{"formula": "a-HfO2 with an OH site density of 6.7 sites/nm²", "case": "reaction O-H* + LaCp3 → O-La(C5H5)2* + CpH (LaCp3 = tris(cyclopentadienyl)lanthanum) at a full inhibitor layer of aniline (bound by aniline + OH* → C6H6N* + H2O; 4.2 per nm²), 1.19 nm² cell", "xc": "ωB97M-V//r2SCAN+rVV10", "remark": "not checked against measurements; a surface atom is drawn up, over an unknown barrier; one patch of a glass that a learned potential made", "ΔE_rxn (separated reactants → adsorbed products) [eV]": 1.10, "reaction energy including product desorption, relative to the separated reactants [eV]": 1.55}